Simulation summary

With r2SCAN, we obtain for In3Ga5Sb5As3 (Pmm2) a distance from Ga to its farthest first-shell neighbor of 2.655 Å.
Calculations on Ga3AgBa (I4mm) (sheared by +3.38% between the [001] and [100] axes) with r2SCAN (remark: doubtful) yield a distance from Ga to its farthest first-shell neighbor of 2.725 Å.
With r2SCAN, we obtain for GaAl4NP4 (Imm2) (uniaxially strained by -2% along [001]) a distance from Ga to its farthest first-shell neighbor of 2.349 Å and a mean transverse normal strain of 0.672 %.
With PBEsol, we obtain for ordered GaSe0.5S0.5 (P2/m) (uniaxially strained by +0.5% along [010]) a distance from Ga to its farthest first-shell neighbor of 2.524 Å and a mean transverse normal strain of -0.218 %.